First-principles data

We ran r2SCAN-D4/SMD//B3LYP-D4 on the aqueous cleavage of the Si-Si bond of Si(OH)3-SiH2BH3⁻ (a cluster model of boron-doped silicon) by water (in neat water with 3 additional explicit waters, associative route) (remark: this method missed its lab check) and found that its complexation free energy at 25 °C (reactant complex minus separated reactants) is 2.3 kJ/mol, its Gibbs energy change at 25 °C on going from the separated reactants to transition state 1 (Si-O formation accompanied by 2 H transfers) is 94.5 kJ/mol, its Gibbs free energy of the intermediate (adduct) relative to the separated reactants at 25 °C is 95.8 kJ/mol, its free-energy change at 25 °C on going from the separated reactants to the second transition state (in which Si–Si breaks and H is transferred) is 146.1 kJ/mol and its ΔG_PC relative to isolated reactants (T = 25 °C) is -98.9 kJ/mol.
We ran ωB97M-V/SMD//B3LYP-D4 on the splitting of the Ge-Ge bond by aqueous F⁻ in the Ge(OH)2F-GeH3 cluster representing germanium (1 M etchant, 3 more waters treated explicitly, associative channel) (remark: this method missed its lab check) and found that its complexation free energy at 25 °C (reactant complex minus separated reactants) is 13.6 kJ/mol, its free energy of TS1 (Ge–O formation with H transfer) relative to the isolated reactants at 25 °C is 109.6 kJ/mol, its Gibbs free energy at 25 °C of adduct intermediate Int1 referenced to the infinitely separated reactants is 34.9 kJ/mol, its Gibbs free energy change ΔG on going from the separated reactants to the second TS (Ge–F bond formation) at 25 °C is 108.7 kJ/mol, its free energy of intermediate 2 (an adduct) with respect to the isolated reactants at 25 °C is 58.7 kJ/mol and its ΔG_rel(TS3) vs. separated reactants, Ge-Ge dissociation, 25 °C is 140.2 kJ/mol.
We ran ωB97M-V/SMD//B3LYP-D4 on B–N bond cleavage in B(NH2)2–NHB(NH2)2 (cluster model of BN) by aqueous H3PO4 (1 M etchant, 3 more waters treated explicitly, associative channel) (remark: this method missed its lab check) and found that its complexation free energy at 25 °C (reactant complex minus separated reactants) is 1.0 kJ/mol, its free energy of TS1 (B–O formation with H transfer) relative to the isolated reactants at 25 °C is 23.3 kJ/mol, its Gibbs free energy at 25 °C of adduct intermediate Int1 referenced to the infinitely separated reactants is -52.6 kJ/mol, its Gibbs energy ΔG of transition state 2 (transfer of hydrogen) relative to the infinitely separated reactants at 25 °C is -34.8 kJ/mol, its free energy of intermediate 2 (an adduct) with respect to the isolated reactants at 25 °C is -38.2 kJ/mol and its G(TS3, H transfer) − G(isolated reactants) at 25 °C is -32.4 kJ/mol.
When aqueous-phase scission of the molybdenum–oxygen bond in MoO2(OH)-OMoO2OH (a molecular model for MoO3) by HF (pathway with the entering group first bound to the metal, at 1 M etchant with 6 more explicit waters) is calculated with r2SCAN-D4/SMD//B3LYP-D4 (remark: this method missed its lab check; includes the metal's uptake of water; the metal may hold too few waters; forms with a further bridge, which can be much lower, were left out), the complexation free energy at 25 °C (reactant complex minus separated reactants) is -4.3 kJ/mol, the free energy of TS1 (Mo–F formation with H transfer) relative to the isolated reactants at 25 °C is -3.5 kJ/mol, the G_rel of the 1st intermediate (intact bond, new metal-bound group other than H2O, T = 25 °C, referenced to separated reactants) is -32.2 kJ/mol, the Gibbs energy ΔG of transition state 2 (transfer of hydrogen) relative to the infinitely separated reactants at 25 °C is -16.9 kJ/mol, the ΔG of the second intermediate vs. separated reactants (bond intact, new ligand other than H2O on the metal, 25 °C) is -10.9 kJ/mol and the ΔG(separated reactants → Mo-O cleavage TS3) at 25 °C is 6.6 kJ/mol.
We ran ωB97M-V/SMD//B3LYP-D4 on the Hf(OH)3-NH2 + H2O reaction (aq, Hf–N cleavage, cluster model of oxidized Hf nitride surface) (3 extra explicit H2O, pure water, hydrolysis reaction) (remark: this method missed its lab check; includes the metal's uptake of water; the metal may hold too few waters) and found that its complexation free energy at 25 °C (reactant complex minus separated reactants) is -121.8 kJ/mol, its ΔG‡ (Hf–N cleavage, 25 °C, vs. separated reactants) is -75.3 kJ/mol and its ΔG_PC relative to isolated reactants (T = 25 °C) is -107.3 kJ/mol.
When the aqueous cleavage of the Si-O bond of Si(OSi(OH)3)(OH)2-OSi(OH)3 (a cluster model of SiO2) by water (helped by H3PO4) (1 M etchant, 3 more waters treated explicitly, associative channel) is calculated with ωB97M-V/C-PCM//B3LYP-D4 (remark: this method missed its lab check), the complexation free energy at 25 °C (reactant complex minus separated reactants) is 12.1 kJ/mol, the Gibbs free energy of the intermediate (adduct) relative to the separated reactants at 25 °C is 52.5 kJ/mol, the free energy of the second transition state (Si–O bond breaking and 2 hydrogen transfers) with respect to the isolated reactants at 25 °C is 78.3 kJ/mol and the ΔG_PC relative to isolated reactants (T = 25 °C) is 23.2 kJ/mol.
We ran PBE0-D3(BJ)/SMD//B3LYP-D4 on the aqueous cleavage of the Si-Si bond of Si(OH)3-SiH2SiH3 (a cluster model of silicon) by HF (3 further explicit waters, etchant at 1 mol/L, associative path) (remark: this method missed its lab check) and found that its complexation free energy at 25 °C (reactant complex minus separated reactants) is 14.2 kJ/mol, its Gibbs energy of activation Δ‡G for TS1 measured from the isolated reactants (formation of the Si-F bond, 25 °C) is 53.5 kJ/mol, its Gibbs free energy at 25 °C of adduct intermediate Int1 referenced to the infinitely separated reactants is 34.4 kJ/mol, its Gibbs free energy ΔG at 25 °C of the second transition state, in which the Si–Si bond breaks, referenced to infinitely separated reactants is 65.6 kJ/mol, its Gibbs energy of the 2nd intermediate with respect to the infinitely separated reactants at 25 °C (bond ruptured, new group attached to the centre) is 45.7 kJ/mol and its relative free energy of TS3 (2 H transfers, 25 °C, isolated reactants = 0) is 45.3 kJ/mol.
We ran r2SCAN-D4/SMD//B3LYP-D4 on hydrolysis of the Hf–O bond in the HfO2 cluster model Hf(OH)3-OHf(OH)3 by H2O in aqueous solution (6 extra explicit H2O, pure water, hydrolysis reaction) (remark: this method missed its lab check; includes the metal's uptake of water; the metal may hold too few waters; forms with a further bridge, which can be much lower, were left out) and found that its complexation free energy at 25 °C (reactant complex minus separated reactants) is -121.1 kJ/mol, its ΔG‡ (Hf–O cleavage, 25 °C, vs. separated reactants) is -75.3 kJ/mol and its ΔG_PC relative to isolated reactants (T = 25 °C) is -100.4 kJ/mol.
When the aqueous cleavage of the Zr-O bond of Zr(OH)F2-OZr(OH)3 (a cluster model of ZrO2) by HF (3 further explicit waters, etchant at 1 mol/L, a path on which the metal first binds the new group) is calculated with PBE0-D3(BJ)/SMD//B3LYP-D4 (remark: this method missed its lab check; includes the metal's uptake of water; the metal may hold too few waters; forms with a further bridge, which can be much lower, were left out), the complexation free energy at 25 °C (reactant complex minus separated reactants) is -65.6 kJ/mol, the free energy of TS1 (Zr–F formation with H transfer) relative to the isolated reactants at 25 °C is -45.1 kJ/mol, the G_rel of the 1st intermediate (intact bond, new metal-bound group other than H2O, T = 25 °C, referenced to separated reactants) is -110.4 kJ/mol, the Gibbs energy ΔG of transition state 2 (transfer of hydrogen) relative to the infinitely separated reactants at 25 °C is -65.1 kJ/mol, the ΔG of the second intermediate vs. separated reactants (bond intact, new ligand other than H2O on the metal, 25 °C) is -111.2 kJ/mol and the ΔG(separated reactants → Zr-O cleavage TS3) at 25 °C is -63.2 kJ/mol.
When Si–O scission in Si(OH)F2-OH by HF(aq) (1 M etchant, 3 more waters treated explicitly, associative channel) is calculated with ωB97M-V/C-PCM//B3LYP-D4 (remark: this method missed its lab check), the complexation free energy at 25 °C (reactant complex minus separated reactants) is 24.4 kJ/mol and the free energy of intermediate 2 (an adduct) with respect to the isolated reactants at 25 °C is 16.4 kJ/mol.
When the cleavage of the Si–O bond by aqueous OH⁻ in the Si(OH)F2-OSiH3 cluster model of SiO2 (1 M etchant, 2 more waters treated explicitly, associative channel) is calculated with ωB97M-V/SMD//B3LYP-D4 (remark: this method missed its lab check), the complexation free energy at 25 °C (reactant complex minus separated reactants) is -47.6 kJ/mol, the Gibbs energy change at 25 °C on going from the separated reactants to transition state 1 (Si-O formation accompanied by 2 H transfers) is 4.4 kJ/mol, the Gibbs free energy of the intermediate (adduct) relative to the separated reactants at 25 °C is -69.2 kJ/mol, the Gibbs energy of the Si–O cleavage transition state (TS2) at 25 °C measured from the reactants at infinite separation is -14.9 kJ/mol and the ΔG_PC relative to isolated reactants (T = 25 °C) is -58.4 kJ/mol.
We ran PBE0-D3(BJ)/SMD//B3LYP-D4 on the Si–H hydrolysis step for Si(SiH3)(OH)2-H in water, facilitated by H3PO4 (silicon cluster model) (1 M etchant, 3 more waters treated explicitly, associative channel) (remark: this method missed its lab check) and found that its complexation free energy at 25 °C (reactant complex minus separated reactants) is 6.4 kJ/mol, its Gibbs free energy of the intermediate (adduct) relative to the separated reactants at 25 °C is 78.5 kJ/mol, its Gibbs free energy ΔG at 25 °C of the second transition state, in which the Si–H bond breaks and hydrogen is transferred, referenced to infinitely separated reactants is 76.8 kJ/mol and its ΔG_PC relative to isolated reactants (T = 25 °C) is -67.6 kJ/mol.
When cleavage of the Si–O bond of Si(CH3)(OH)2–OSi(OH)3, a molecular model of a low-κ organosilicate dielectric, by a pair of HF molecules in water (associative reaction path, 1 M etchant as a preformed complex, 3 added explicit waters) is calculated with r2SCAN-D4/SMD//B3LYP-D4 (remark: this method missed its lab check), the complexation free energy at 25 °C (reactant complex minus separated reactants) is 7.1 kJ/mol, the Gibbs energy of activation Δ‡G for TS1 measured from the isolated reactants (formation of the Si-F bond, 25 °C) is 62.9 kJ/mol, the Gibbs free energy of the intermediate (adduct) relative to the separated reactants at 25 °C is 48.6 kJ/mol and the ΔG_PC relative to isolated reactants (T = 25 °C) is 0.8 kJ/mol.
We ran LC-ωPBE-D3(BJ)/SMD//B3LYP-D4 on aqueous H3PO4 attack on the Si-O bond of the Si(OH)-O corner site of a Si4O6 cage whose remaining corners carry H (model of SiO2) (1 M etchant, 3 more waters treated explicitly, associative channel) (remark: this method missed its lab check) and found that its complexation free energy at 25 °C (reactant complex minus separated reactants) is 14.9 kJ/mol, its Gibbs energy of activation Δ‡G for TS1 measured from the isolated reactants (formation of the Si-O bond, 25 °C) is 36.1 kJ/mol, its Gibbs free energy of the intermediate (adduct) relative to the separated reactants at 25 °C is 25.2 kJ/mol, its Gibbs free energy ΔG at 25 °C of the second transition state, in which the Si–O bond breaks and H is transferred, referenced to infinitely separated reactants is 53.7 kJ/mol and its ΔG_PC relative to isolated reactants (T = 25 °C) is -49.8 kJ/mol.
When Ge-O bond breaking by acid hydrolysis (H3O⁺, aqueous) in the GeH(SiH3)2-OH cluster model of SiGe (1 M etchant, 3 more waters treated explicitly, associative channel) is calculated with ωB97M-V/SMD//B3LYP-D4 (remark: this method missed its lab check), the complexation free energy at 25 °C (reactant complex minus separated reactants) is 20.4 kJ/mol, the Gibbs free energy of the intermediate (adduct) relative to the separated reactants at 25 °C is 21.5 kJ/mol, the Gibbs free energy ΔG at 25 °C of the second transition state, in which the Ge–O bond breaks and H is transferred, referenced to infinitely separated reactants is 23.1 kJ/mol and the ΔG_PC relative to isolated reactants (T = 25 °C) is 20.6 kJ/mol.
When the aqueous cleavage of the Si-H bond of Si(SiH3)3-H (a cluster model of silicon) by OH⁻ (4 further explicit waters, etchant at 1 mol/L, associative path) is calculated with LC-ωPBE-D3(BJ)/SMD//B3LYP-D4 (remark: this method missed its lab check), the complexation free energy at 25 °C (reactant complex minus separated reactants) is 27.7 kJ/mol, the Gibbs energy of activation Δ‡G for TS1 measured from the isolated reactants (formation of the Si-O bond, 25 °C) is 56.7 kJ/mol, the Gibbs free energy of the intermediate (adduct) relative to the separated reactants at 25 °C is 46.2 kJ/mol, the Gibbs free energy ΔG at 25 °C of the second transition state, in which the Si–H bond breaks and hydrogen is transferred, referenced to infinitely separated reactants is 78.5 kJ/mol and the ΔG_PC relative to isolated reactants (T = 25 °C) is -44.8 kJ/mol.
When the aqueous oxidation of the Si-C bond in Si(OSiH3)(OH)2-CH3, a cluster model of a low-k organosilicate, by H2O2 with F⁻ (extra explicit H2O: 3, etchant: 1 M and preassociated, oxidation: multistep) is calculated with r2SCAN-D4/SMD//B3LYP-D4 (remark: this method missed its lab check), the complexation free energy at 25 °C (reactant complex minus separated reactants) is 1.2 kJ/mol, the free energy of TS1 (Si–O formation with H transfer) relative to the isolated reactants at 25 °C is 72.0 kJ/mol, the Gibbs free energy of the intermediate (adduct) relative to the separated reactants at 25 °C is 59.1 kJ/mol, the Gibbs energy of the second transition state relative to the separated reactants (C-O forms, Si-C breaks, O-O breaks and 2 H transfers, 25 °C) is 106.0 kJ/mol and the ΔG_PC relative to isolated reactants (T = 25 °C) is -333.0 kJ/mol.
When the aqueous cleavage of the Mo-O bond of MoO2(OH)-OMoO2OH (a cluster model of MoO3) by H3PO4 (4 further explicit waters, etchant at 1 mol/L, a path on which the metal first binds the new group) is calculated with LC-ωPBE-D3(BJ)/SMD//B3LYP-D4 (remark: this method missed its lab check; includes the metal's uptake of water; the metal may hold too few waters; forms with a further bridge, which can be much lower, were left out), the complexation free energy at 25 °C (reactant complex minus separated reactants) is -4.2 kJ/mol, the Gibbs energy of activation Δ‡G for TS1 measured from the isolated reactants (formation of the Mo-O bond, 25 °C) is 2.5 kJ/mol, the G_rel of the 1st intermediate (intact bond, new metal-bound group other than H2O, T = 25 °C, referenced to separated reactants) is -24.9 kJ/mol, the Gibbs energy ΔG of transition state 2 (transfer of hydrogen) relative to the infinitely separated reactants at 25 °C is 2.1 kJ/mol, the ΔG of the second intermediate vs. separated reactants (bond intact, new ligand other than H2O on the metal, 25 °C) is -6.6 kJ/mol and the ΔG(separated reactants → Mo-O cleavage TS3) at 25 °C is 18.2 kJ/mol.
We ran ωB97M-V/C-PCM//B3LYP-D4 on F⁻ attack on a SiH2(GeH3)-GeH3 cluster representing SiGe with Si–Ge bond rupture in aqueous medium (1 M etchant, 4 more waters treated explicitly, associative channel) (remark: this method missed its lab check) and found that its complexation free energy at 25 °C (reactant complex minus separated reactants) is 37.2 kJ/mol, its Gibbs energy of activation Δ‡G for TS1 measured from the isolated reactants (formation of the Si-F bond, 25 °C) is 50.0 kJ/mol, its Gibbs free energy at 25 °C of adduct intermediate Int1 referenced to the infinitely separated reactants is 40.6 kJ/mol, its Gibbs energy of the 2nd intermediate with respect to the infinitely separated reactants at 25 °C (bond ruptured, new group attached to the centre) is 59.0 kJ/mol, its Gibbs energy at 25 °C of the third reaction intermediate (bond broken, new group bonded to the center) minus that of the separated reactants is 52.3 kJ/mol and its relative Gibbs energy of TS4 (hydrogen transfer, 25 °C, separated reactants taken as zero) is 66.6 kJ/mol.
When the aqueous cleavage of the Si-O bond of SiF3-OAl(OH)3⁻ (a cluster model of a silicate of Al) by HF2⁻ (3 further explicit waters, etchant at 1 mol/L, associative path) is calculated with ωB97M-V/SMD//B3LYP-D4 (remark: this method missed its lab check; continuum solvation is poor at so high a charge; includes the metal's uptake of water; the metal may hold too few waters; forms with a further bridge, which can be much lower, were left out), the complexation free energy at 25 °C (reactant complex minus separated reactants) is 22.2 kJ/mol, the Gibbs energy of activation Δ‡G for TS1 measured from the isolated reactants (formation of the Si-F bond, 25 °C) is 35.3 kJ/mol, the Gibbs free energy at 25 °C of adduct intermediate Int1 referenced to the infinitely separated reactants is -1.0 kJ/mol, the Gibbs free energy of TS2 (Si–O bond formation with H transfer) relative to the separated reactants at 25 °C is 21.9 kJ/mol, the free energy of intermediate 2 (an adduct) with respect to the isolated reactants at 25 °C is -3.5 kJ/mol and the G(TS3, H transfer) − G(isolated reactants) at 25 °C is 7.6 kJ/mol.
When Si-Si bond cleavage in SiH2(SiH3)-SiH3 (a cluster model of silicon) by F⁻ in aqueous solution (1 M etchant, 4 more waters treated explicitly, associative channel) is calculated with ωB97M-V/SMD//B3LYP-D4 (remark: this method missed its lab check), the complexation free energy at 25 °C (reactant complex minus separated reactants) is 28.5 kJ/mol, the Gibbs energy of activation Δ‡G for TS1 measured from the isolated reactants (formation of the Si-F bond, 25 °C) is 62.6 kJ/mol, the Gibbs free energy at 25 °C of adduct intermediate Int1 referenced to the infinitely separated reactants is 49.6 kJ/mol, the Gibbs energy of the second transition state relative to the separated reactants (Si-O forms and Si-Si breaks, 25 °C) is 99.2 kJ/mol, the Gibbs energy of the 2nd intermediate with respect to the infinitely separated reactants at 25 °C (bond ruptured, new group attached to the centre) is 85.0 kJ/mol and the relative free energy of TS3 (2 H transfers, 25 °C, isolated reactants = 0) is 102.8 kJ/mol.
We ran r2SCAN-D4/SMD//B3LYP-D4 on the rupture of the Si–N linkage upon HF2⁻ attack on SiF3–NHSiF3 (a molecular model of silicon nitride) in aqueous media (1 M etchant, 3 more waters treated explicitly, associative channel) (remark: this method missed its lab check) and found that its complexation free energy at 25 °C (reactant complex minus separated reactants) is 14.8 kJ/mol, its Gibbs energy of activation Δ‡G for TS1 measured from the isolated reactants (formation of the Si-O bond, 25 °C) is 18.1 kJ/mol, its Gibbs free energy at 25 °C of adduct intermediate Int1 referenced to the infinitely separated reactants is -30.3 kJ/mol, its free energy of intermediate 2 (an adduct) with respect to the isolated reactants at 25 °C is -32.2 kJ/mol, its Gibbs energy ΔG at 25 °C of the third TS referenced to the separated reactants (Si–F bond formation accompanied by 2 hydrogen transfers) is 3.8 kJ/mol and its Gibbs free energy change for forming the third intermediate (adduct) from the isolated reactants at 25 °C is -28.3 kJ/mol.
When the aqueous cleavage of the Ge-Ge bond of Ge(GeH3)(OH)2-GeH3 (a cluster model of germanium) by two HF (associative reaction path, 1 M etchant as a preformed complex, 3 added explicit waters) is calculated with ωB97M-V/SMD//B3LYP-D4 (remark: this method missed its lab check), the complexation free energy at 25 °C (reactant complex minus separated reactants) is 16.4 kJ/mol and the ΔG_PC relative to isolated reactants (T = 25 °C) is -3.2 kJ/mol.
When the aqueous cleavage of the Si-O bond of Si(CH3)3-OSi(OH)3 (a cluster model of a silylated oxide or low-k film) by H3PO4 with H3O⁺ (explicit solvation by 3 extra waters, 1 molar etchant in preassociated form, direct channel, not via an adduct) is calculated with r2SCAN-D4/SMD//B3LYP-D4 (remark: this method missed its lab check), the complexation free energy at 25 °C (reactant complex minus separated reactants) is 22.0 kJ/mol and the ΔG_PC relative to isolated reactants (T = 25 °C) is 13.5 kJ/mol.
We ran ωB97M-V/C-PCM//B3LYP-D4 on the aqueous cleavage of the Ti-N bond of Ti(OH)3-NHTi(OH)3 (a cluster model of the oxidised surface of a nitride of Ti) by Cl⁻ (3 further explicit waters, etchant at 1 mol/L, a path on which the metal first binds the new group) (remark: this method missed its lab check; includes the metal's uptake of water; the metal may hold too few waters; forms with a further bridge, which can be much lower, were left out) and found that its complexation free energy at 25 °C (reactant complex minus separated reactants) is -33.6 kJ/mol, its Gibbs energy of activation Δ‡G for TS1 measured from the isolated reactants (formation of the Ti-Cl bond, 25 °C) is -14.6 kJ/mol, its Gibbs free energy of the intermediate (bond intact, new non-water ligand on the metal) relative to the separated reactants at 25 °C is -22.3 kJ/mol, its Gibbs energy of the Ti–N cleavage transition state (TS2) at 25 °C measured from the reactants at infinite separation is -2.9 kJ/mol and its ΔG_PC relative to isolated reactants (T = 25 °C) is -84.5 kJ/mol.
When the scission of the Si–O bond of Si(CF3)(OH)2-OSiH3, a cluster model of a low-κ film or a silane monolayer, by HF together with H3O⁺ in water (associative reaction path, 1 M etchant as a preformed complex, 3 added explicit waters) is calculated with LC-ωPBE-D3(BJ)/SMD//B3LYP-D4 (remark: this method missed its lab check), the complexation free energy at 25 °C (reactant complex minus separated reactants) is 25.2 kJ/mol, the free energy of TS1 (Si–F formation with H transfer) relative to the isolated reactants at 25 °C is 44.2 kJ/mol, the Gibbs free energy at 25 °C of adduct intermediate Int1 referenced to the infinitely separated reactants is 27.8 kJ/mol, the free energy of intermediate 2 (an adduct) with respect to the isolated reactants at 25 °C is 33.1 kJ/mol, the ΔG(separated reactants → Si-O cleavage TS3) at 25 °C is 38.5 kJ/mol and the ΔG_PC relative to isolated reactants (T = 25 °C) is 24.3 kJ/mol.
We ran r2SCAN-D4/SMD//B3LYP-D4 on the aqueous cleavage of the Al-P bond of Al(OH)2(H2O)-PH2 (a cluster model of AlP) by HCl (3 further explicit waters, etchant at 1 mol/L, its parts already together, a path on which the metal first binds the new group) (remark: this method missed its lab check; includes the metal's uptake of water; the metal may hold too few waters) and found that its complexation free energy at 25 °C (reactant complex minus separated reactants) is -27.6 kJ/mol, its Gibbs energy of activation Δ‡G for TS1 measured from the isolated reactants (formation of the Al-Cl bond, 25 °C) is -3.5 kJ/mol, its G_rel of the 1st intermediate (intact bond, new metal-bound group other than H2O, T = 25 °C, referenced to separated reactants) is -28.3 kJ/mol, its Gibbs energy ΔG of transition state 2 (transfer of hydrogen) relative to the infinitely separated reactants at 25 °C is 0.3 kJ/mol, its ΔG of the second intermediate vs. separated reactants (bond intact, new ligand other than H2O on the metal, 25 °C) is -66.5 kJ/mol and its ΔG_PC relative to isolated reactants (T = 25 °C) is -99.7 kJ/mol.
When the aqueous cleavage of the Si-O bond of Si(OH)F2-OH by HO2⁻ (keeping its O-O bond) (1 M etchant, 3 more waters treated explicitly, associative channel) is calculated with ωB97M-V/SMD//B3LYP-D4 (remark: this method missed its lab check), the complexation free energy at 25 °C (reactant complex minus separated reactants) is -33.0 kJ/mol, the Gibbs energy of activation Δ‡G for TS1 measured from the isolated reactants (formation of the Si-O bond, 25 °C) is 8.8 kJ/mol, the Gibbs free energy of the intermediate (adduct) relative to the separated reactants at 25 °C is -38.1 kJ/mol, the Gibbs free energy ΔG at 25 °C of the second transition state, in which the Si–O bond breaks and H is transferred, referenced to infinitely separated reactants is 36.9 kJ/mol and the ΔG_PC relative to isolated reactants (T = 25 °C) is -9.6 kJ/mol.
When the water-mediated scission of the Si–O bond in the silicon model cluster Si(SiH3)3–OH in the aqueous phase (in neat water with 3 additional explicit waters, associative route) is calculated with ωB97M-V/C-PCM//B3LYP-D4 (remark: this method missed its lab check), the complexation free energy at 25 °C (reactant complex minus separated reactants) is 14.2 kJ/mol, the free energy of TS1 (Si–O formation with H transfer) relative to the isolated reactants at 25 °C is 107.9 kJ/mol, the Gibbs free energy of the intermediate (adduct) relative to the separated reactants at 25 °C is 105.2 kJ/mol, the free energy of the second transition state (Si–O bond breaking and 2 hydrogen transfers) with respect to the isolated reactants at 25 °C is 104.6 kJ/mol and the ΔG_PC relative to isolated reactants (T = 25 °C) is 15.3 kJ/mol.
We ran LC-ωPBE-D3(BJ)/SMD//B3LYP-D4 on the aqueous cleavage of the Ge-Si bond of GeH2(SiH3)-SiH3 (a cluster model of SiGe) by F⁻ (6 further explicit waters, etchant at 1 mol/L, direct path with no adduct) (remark: this method missed its lab check) and found that its complexation free energy at 25 °C (reactant complex minus separated reactants) is 16.1 kJ/mol, its Gibbs energy of the first intermediate relative to the separated reactants, with the bond broken and a new group on the center, 25 °C is 177.1 kJ/mol, its Gibbs energy of the 2nd intermediate with respect to the infinitely separated reactants at 25 °C (bond ruptured, new group attached to the centre) is 171.6 kJ/mol, its G(TS3, H transfer) − G(isolated reactants) at 25 °C is 171.2 kJ/mol and its ΔG_PC relative to isolated reactants (T = 25 °C) is 48.7 kJ/mol.
When Si-N bond breaking by acid hydrolysis (H3O⁺ in water, Si3N4 cluster model Si(NH2)3-NH2) (no additional explicit H2O molecules, 1 mol/L etchant, associative route) is calculated with DLPNO-CCSD(T)/CBS//B3LYP-D4 plus ωB97M-V/SMD solvation (remark: this method missed its lab check; with so few waters the separated reactants lie too high, so the etchant seems too reactive), the complexation free energy at 25 °C (reactant complex minus separated reactants) is -93.8 kJ/mol, the free energy of TS1 (Si–O formation with H transfer) relative to the isolated reactants at 25 °C is -27.3 kJ/mol, the Gibbs free energy of the intermediate (adduct) relative to the separated reactants at 25 °C is -161.3 kJ/mol, the Gibbs energy of the Si–N cleavage transition state (TS2) at 25 °C measured from the reactants at infinite separation is -119.9 kJ/mol and the ΔG_PC relative to isolated reactants (T = 25 °C) is -145.3 kJ/mol.
When Si-H bond breaking of Si(CH3)3-H, modeling H-rich SiC or SiCO, by OH⁻ in aqueous medium (1 M etchant, 3 more waters treated explicitly, associative channel) is calculated with ωB97M-V/C-PCM//B3LYP-D4 (remark: this method missed its lab check), the complexation free energy at 25 °C (reactant complex minus separated reactants) is 40.5 kJ/mol, the Gibbs energy of activation Δ‡G for TS1 measured from the isolated reactants (formation of the Si-O bond, 25 °C) is 86.8 kJ/mol, the Gibbs free energy at 25 °C of adduct intermediate Int1 referenced to the infinitely separated reactants is 73.0 kJ/mol, the Gibbs energy of the Si–H cleavage transition state (TS2) at 25 °C measured from the reactants at infinite separation is 84.8 kJ/mol, the Gibbs energy of the 2nd intermediate with respect to the infinitely separated reactants at 25 °C (bond ruptured, new group attached to the centre) is 30.7 kJ/mol and the ΔG_PC relative to isolated reactants (T = 25 °C) is -71.1 kJ/mol.